Simulation summary

According to r²SCAN+rVV10, amorphous C-H-N-Si (20 at.% H, 12 at.% N and 10 at.% Si, balance C, density 2.322 g/cm³) (remark: a learned potential made the glass) has a Young's modulus of 198 GPa, a mean coordination of 3.27, a mean bond length of 1.555 Å, a formation energy of 0.0922 eV/atom and a pressure of 4.2 GPa.
According to r²SCAN+rVV10, amorphous Si0.85O0.1H0.05 (density 2.295 g/cm³) (remark: a learned potential made the glass) has a Young's modulus of 106 GPa, a mean bond length of 2.271 Å, a formation energy of -0.166 eV/atom and a pressure of 0.99 GPa.
At the r²SCAN+rVV10 level, amorphous Si–B–N (16 at.% Si, 57 at.% B and 27 at.% N, density 2.272 g/cm³) (remark: a learned potential made the glass) shows a Young's modulus of 182 GPa, a mean coordination of 3.99, a mean bond length of 1.736 Å, a formation energy of -0.327 eV/atom and a pressure of 0.48 GPa.
According to r²SCAN+rVV10, amorphous C55Si28H17 at 2.582 g/cm³ (remark: a learned potential made the glass) has a Young's modulus of 237 GPa, a mean bond length of 1.793 Å, a formation energy of 0.274 eV/atom and a pressure of 2.4 GPa.
At the r²SCAN+rVV10 level, amorphous C70H30 at 2.425 g/cm³ (remark: a learned potential made the glass) shows a Young's modulus of 358 GPa, a mean coordination of 3.50, a mean bond length of 1.492 Å, a formation energy of 0.307 eV/atom and a pressure of 15 GPa.
At the r²SCAN+rVV10 level, amorphous H-Si-B (40 at.% Si and 15 at.% B, balance H, density 1.785 g/cm³) (remark: a learned potential made the glass) shows a Young's modulus of 62.3 GPa, a mean coordination of 4.39, a mean bond length of 2.193 Å, a formation energy of 0.158 eV/atom and a pressure of 0.85 GPa.
According to r²SCAN+rVV10, amorphous Si–B–C (18 at.% Si, 67 at.% B and 15 at.% C, density 2.630 g/cm³) (remark: a learned potential made the glass) has a Young's modulus of 308 GPa, a mean coordination of 5.12, a mean bond length of 1.838 Å, a formation energy of 0.284 eV/atom and a pressure of 0.78 GPa.